Simulation summary

Cu₅ZnO₈ (space group F-43m) was studied in r2SCAN meta-GGA, where its linear pressure coefficient of E_g equals -1.3 meV/GPa, its calculated band-gap deformation potential dE_g/d ln V equals 0.24 eV, its calculated volume deformation potential of the minimum direct band gap equals 0.13 eV, its d ln μ/d ln V of the magnetic moment μ equals 0.13 and its bulk modulus under hydrostatic loading equals 187 GPa. Within r2SCAN meta-GGA, Ca₆RuO₈ (space group Fm-3m) is found to have a linear pressure coefficient of E_g of -7.9 meV/GPa, a calculated band-gap deformation potential dE_g/d ln V of 0.89 eV, a calculated volume deformation potential of the minimum direct band gap of 0.78 eV, a d ln μ/d ln V of the magnetic moment μ of 0.06 and a bulk modulus under hydrostatic loading of 113 GPa. Bi2Cu2O2TeS (space group P4mm) was studied in r2SCAN meta-GGA, where its linear pressure coefficient of E_g equals 43.3 meV/GPa, its calculated band-gap deformation potential dE_g/d ln V equals -3.40 eV, its calculated volume deformation potential of the minimum direct band gap equals -3.83 eV and its bulk modulus under hydrostatic loading equals 78.5 GPa. Within r2SCAN meta-GGA, Ba3CaTa2O9 (space group P-3m1) is found to have a linear pressure coefficient of E_g of 7.1 meV/GPa, a calculated band-gap deformation potential dE_g/d ln V of -0.96 eV and a bulk modulus under hydrostatic loading of 136 GPa.